Computed values

Mo3P (I-42m), (110) surface
functional: r2SCAN+rVV10
surface energy γ: 2.1 J/m2

CsCuAl2Hf4N8 (P-3m1)
functional: DFT (r2SCAN)
formation enthalpy: -1.5 eV per atom